1. Cu4Cs2O3 (C2/m): HSE06 theoretical lowest direct bandgap 2.21 eV